{"compound": "SrCrReO₆ (strontium chromium rhenium oxide)", "space_group": "P312", "system": "(101̄1) slab", "method": "r2SCAN", "remark": "may be polar", "surface energy [J/m2]": 0.8}
{"compound": "AgCuZnGeTe₄(110) surface", "space_group": "I4̄", "method": "r2SCAN", "surface energy [J/m2]": 0.4}
{"compound": "Cu₂Se₃ (copper selenide)", "space_group": "Pmma", "system": "(011) slab", "method": "r2SCAN", "surface energy [J/m2]": 0.3}
{"compound": "YTa₃N₆ (yttrium tantalum nitride)", "space_group": "P2₁/m", "system": "(103̄) slab", "method": "r2SCAN", "surface energy [J/m2]": 1.1}
{"compound": "Zr-W-Mo compound ZrWMo", "space_group": "Imma", "system": "(100) slab", "method": "r2SCAN", "surface energy [J/m2]": 2.9}
{"compound": "ordered ZnSnSb₀.₅P₁.₅(010) surface", "space_group": "P222₁", "method": "r2SCAN", "surface energy [J/m2]": 0.6}
{"compound": "As₂OS₂(11̄0) surface", "space_group": "P1̄", "method": "r2SCAN+D4", "surface energy [J/m2]": 0.3}
{"compound": "calcium orthoborate(101̄4) surface", "space_group": "R3̄c", "method": "r2SCAN", "surface energy [J/m2]": 0.8}
{"compound": "Ca-La-Co compound CaLa₂Co", "space_group": "R3m", "system": "(0001) slab", "method": "r2SCAN", "surface energy [J/m2]": 0.4}
{"compound": "Ba3TiNb4O15", "space_group": "Pc", "system": "(101) surface", "method": "r2SCAN", "surface energy [J/m2]": 1.0}
{"compound": "CrTaO4", "space_group": "I41md", "system": "(110) surface", "method": "r2SCAN+rVV10", "surface energy [J/m2]": 1.7}
{"compound": "ThRhCd2", "space_group": "Cmcm", "system": "(023) surface", "method": "r2SCAN", "surface energy [J/m2]": 1.2}